Calculated properties

rev-vdW-DF2 run on clean GaN(10-10), ordered monolayer of the thiol C11H24OS (R-SH → RS* + H*, R = 11-hydroxyundecyl, H* on a surface anion), coverage 2.43 molecules nm⁻², 2 per surface cell finished: number of tail bonds in the gauche conformation = 0 per cell, number of adsorbate–surface bonds averaged over the molecules = 1 per molecule, average S(molecule)–Ga(surface) bond distance = 2.29 Å
PBEsol at r²SCAN's lattice run on 4H-carborundum in #186, Si(C)-N(i) pair, 4H polytype, charge +1, C1 symmetry, local vibrational mode: the highest of 5 finished: harm. freq. = 1063 cm-1
PBEsol run on anatase-phase TiO2 in which 1 Nd and 1 Ta replace Ti atoms in a cell of 16 formula units, lowest-energy configuration found, zero stress, space group P1 (remark: not checked against measurements) finished: softest optical mode frequency at Γ (48 atoms per cell, LO-TO splitting not included) = 53 cm-1, highest zone-centre optical phonon frequency in the 48-atom cell without LO-TO splitting = 905 cm-1
a mean-field microkinetic model on rev-vdW-DF2 (worse than guessing on published processes) run on thermal ALD Ni on Ni(111), pulse sequence Ni(CO)4 → 1,3-cyclohexadiene, doses: 10 Pa for 2 s then 100 Pa for 10 s, with 5 s purges, chd: 1,3-cyclohexadiene (remark: this model missed its lab check; may miss an oxide, with no Hubbard U; the model has no sink for the precursor's carbon, so any that stays limits growth; unlimited, CVD-like growth from an endless supply of gas, with solid C favoured) finished: net Ni growth per cycle at 200 °C = 1600 atoms/nm², net Ni growth per cycle at 300 °C = 58000 atoms/nm², net Ni growth per cycle at 400 °C = 150000 atoms/nm²
r²SCAN ΔSCF run on 2H-aluminium nitride, point defect Al(N), charge +4, atom: N with 5 Al at 1.93 to 2.07 Å, 2.1 Å from the defect (remark: such values missed their lab check; metastable, as the same atoms form a lower defect) finished: ΔE_B(N 1s) relative to the perfect crystal = 2.65 eV, N 1s initial-state CLS vs. defect-free bulk = 2.96 eV, ΔE_B(N 1s) due to final-state effects (vs. the pristine host) = -0.31 eV
TASK run on N replacing O near the interface of an amorphous SiO2 layer on amorphous InGaZnO4, mixed Ga/In coordination (1 Ga, 2 In), 1.3 Å inside a-InGaZnO4 from interface 1 (remark: one site in one model; not converged with the cell's size; the same calculation in HSE06 missed its lab check) finished: effective correlation energy U for defect charge q = 0 = 1.18 eV
harmonic transition-state theory on optB88-vdW//rev-vdW-DF2 run on decomposition of adsorbed Ti(CH3)Cl3 to adsorbed Ti(CH3)Cl2 and adsorbed Cl on silicon-terminated C54 TiSi2(111) with 17.6 preadsorbed titanium atoms per square nanometer, surface cell area 1.36 nm² (remark: the same calculation in rev-vdW-DF2 missed its lab check on clean surfaces' barriers; the program warned about an electronic state; may be too fast, as any rise to the separated fragments isn't counted) finished: log10 of the reaction probability per incident gas molecule at 300 °C = 0.0
r²SCAN+rVV10 run on O-deficient, Lu-doped monoclinic HfO2 (P21/c), 6.25% of cation sites holding Lu and 1.56% of O sites empty for charge neutrality, Hf30Lu2O63 SQS supercell, one configuration, matched to the polar phase's (001) plane at +2% biaxial strain, own lowest-energy orientation finished: effective coordination number around Lu = 6.3, average first-shell bond length of Lu = 2.197 Å, effective coordination number around Hf = 6.6, average first-shell bond length of Hf = 2.123 Å, effective coordination number around O = 3.4, average first-shell bond length of O = 2.128 Å
rev-vdW-DF2 with HSE06 band edges run on lead zirconate titanate 50/50 in #160, point defect Ag(i), Δμ_i = 0 for all elements, relative to the elemental phases (remark: a lower state may be missing; not checked against measurements) finished: defect formation energy at mid-gap = 2.90 eV, stable charge state q at midgap E_F = 1 e
HSE06 run on zinc blende SiGe, point defect Ta(Si), an ordered alloy, charge -1, spin 1, about Td symmetry, nucleus: Ge with 3 Si at 2.39 Å and 1 Ta at 2.52 Å, 2.52 Å from the atom with the most spin, mean of 4 alike (remark: the isotropic part lacks core polarization) finished: isotropic ⁷³Ge hyperfine constant = 14.7 MHz, ⁷³Ge dipolar hyperfine constant T (A∥ = a_iso + 2T) = 0.37 MHz
PBEsol run on hydroxylated monoclinic ZrO2(-111), with 4.5 bridging OH per nm², band of the Zr-O stretch of O bonded to Hf and Zr (mixed with the antisymmetric Zr-O stretch of O bonded to Hf and three Zr; the lower in wavenumber of 2 such; one mode per cell) at the reacting site after the step O-H* + O-HfCl3* → (O)2HfCl2* + HCl (earlier: HfCl4 binds at O-H and loses Cl as HCl), 1.3 nm² cell (remark: not checked against measurements; the product may have lower forms; less sure, as it couples to atoms that were held) finished: out-of-plane IR intensity per cell = 6.8 km/mol
PBEsol ΔSCF on r²SCAN+rVV10 geometries run on bare (010) β-Ga2O3, Zr atom (in Cl3Zr; bonded to 3 Cl, and to 3 O of the surface) of reacted ZrCl4 (split into Cl3Zr (on Ga and O) and Cl (on Ga)), θ = 0.73 nm⁻² (remark: not checked against measurements; the surface is metastable, as it has a lower form; other products may be lower; less sure for a transition metal in a compound) finished: Zr 3d5/2 chemical shift referenced to the zirconium atom bonded to 4 Cl in the free ZrCl4 molecule = -1.84 eV
binary-encounter-Bethe (BEB) theory on G0W0 levels//ωB97X-D3(BJ) run on gaseous ZrCl3(OPh), name: trichloro(phenoxo)zirconium (remark: not checked against measurements) finished: total electron-impact ionization cross section Q_ion(70 eV) = 29.1 Å², total electron-impact ionization cross section Q_ion(100 eV) = 28.2 Å², total electron-impact ionization cross section Q_ion(200 eV) = 22.3 Å², total electron-impact ionization cross section Q_ion(500 eV) = 13.0 Å², total electron-impact ionization cross section Q_ion(1000 eV) = 7.87 Å²
DD-PBE0 on HSE06 geometries run on alpha-quartz SiO2 in P3221, P on Si's site next to Zr on Si's site, charge 0, spin 1/2, about C1 symmetry, nucleus: Si with 4 O at 1.60 to 1.63 Å, 3.0 Å from the atom with the most spin (remark: this charge is never the stable one) finished: Voronoi atomic spin population ρ = 0.003 electrons
r²SCAN run on magnesium aluminium oxide in #227, (311) surface plane, spinel, 14.6 Å slab in a 1×1 supercell, relaxed, O-terminated on both faces by sharing one plane's atoms between the two sides, O atom 0.28 Å under the outermost atom, one face (remark: may depend on the slab's thickness) finished: vertical shift from the bulk lattice site (positive towards the vacuum) = -0.04 Å, in-plane shift Δr_∥ from the bulk lattice site = 0.04 Å
optB86b-vdW run on bilayer of GaSe-type GaInS2 (S-Ga-In-S from the bottom) on GaSe-type GaInS2 (S-In-Ga-S from the bottom) sliding from AbbA BaaB to AbbA CbbC stacking, stacking listed bottom to top, anions in uppercase (remark: not checked against measurements) finished: a (constrained to the monolayer lattice constant a_ML) = 3.724 Å, peak interlayer shear stress (out of AbbA CbbC stacking) = 374 MPa
LDA run on wurtzite-structure AlN with 8.33% of its cation sites occupied by Y, -2% biaxially strained (0001) film, disorder represented by a single Al44Y4N48 SQS, concerted polarization flip through the flat-layered hexagonal structure (remark: not checked against measurements) finished: polarisation switching barrier = 540.8 meV per formula unit, reaction energy of polarization switching, E_final − E_initial, without dopant rearrangement = 0.6 meV per formula unit
r²SCAN+rVV10 run on HfO2 with an amorphous structure, reaction Hf-O + H2S → Hf-SH + H-O of one molecule with one Hf-O bond, for one representative 2.01 Å Hf–O bond, attacked Hf coordinated by 5 O, leaving O by 3 Hf, at 104° and 137° to the breaking bond (remark: barely checked against measurements; a learned potential made the glass; other bonds change too; probably about 0.2 eV too low, to judge by coupled cluster on molecules; the search is unsure in glasses with a metal; the attacked bond doesn't fully break) finished: relative TS energy ΔE_TS (w.r.t. the gas-phase reactant and guest-free glass) = 4.80 eV, ΔE‡ relative to the molecule's lowest minimum beside the bond = 0.15 eV
r²SCAN+rVV10 run on parallel bilayer of CdI2-type ZnBr2 on ZrSe2 sliding from AbC AbC to AbC BcA stacking, anion positions in capital letters, lowest plane first, strained to remove the lattice mismatch (remark: not checked against measurements; rough, as the fitted sliding curve is poor) finished: interlayer slip barrier from AbC AbC stacking = 17.71 meV per unit cell, energy barrier per unit area for interlayer sliding away from AbC AbC stacking = 1.443 meV/Å^2, sliding barrier out of AbC BcA stacking = 7.90 meV per unit cell
rev-vdW-DF2 on r²SCAN+rVV10 geometries run on amorphous Y2O3, reaction Y-O + HBr → Y-Br + H-O of one molecule with one Y-O bond, lowest found in a search over such bonds (remark: the same calculation in r2SCAN+rVV10 missed its lab check on reaction energies; a learned potential made the glass; the search is unsure in glasses with a metal; the attacked bond doesn't fully break; includes a lasting rearrangement of the glass) finished: net reaction energy E_rxn (reference: molecule in vacuum and empty glass matrix, negative values favorable) = -1.32 eV
r²SCAN+rVV10 run on Cl-substituted α-Al2O3(1-102) (initially bare, 4.1 O replaced per nm², 2 Cl per replaced O), removal of one surface atom as AlCl3(g), 1.22 nm² surface cell (remark: not checked against measurements; a rebuilt layer, which a real surface needn't reach; an upper bound) finished: removal energy at the easiest site found, with any ligands taken from the surface = 3.81 eV
RPBE//rev-vdW-DF2 run on surface reaction SiF2I2_ads → SiF2I_ads + I_ads on NiSi(010) terminated by both Ni and Si atoms (axis convention b < a < c) (remark: not checked against measurements) finished: ΔE of reaction with adsorbates at infinite separation = -1.28 eV
r²SCAN run on non-crystalline Ga-Zn oxide of metal composition Ga:Zn = 2:1, O atom (bonded to 1 Ga and 2 Zn at 1.85 to 1.99 Å), quenched, defect-free, sample ID 8 (remark: such values missed their lab check; a learned potential made the glass) finished: ¹⁷O C_Q = -3.34 MHz, quadrupole asymmetry parameter η = 0.45
optB88-vdW//rev-vdW-DF2 run on reaction SiCl4* → SiCl3* + Cl* on Si-terminated MnP-type RhSi(011) (axes b < a < c) precovered with 3.8 CH2CHCH2 per nm², surface cell area 1.58 nm² (remark: the same calculation in rev-vdW-DF2 missed its lab check on clean surfaces' barriers; the layer rearranges into a lower form than its reference; counts from the reactant's rearranged layer; the top may be too high, as its layer is in a higher form than the reactant's; the barrier may be too low, as DFT didn't follow the whole path) finished: intrinsic activation energy of the surface step, from the adsorbed reactant = 1.94 eV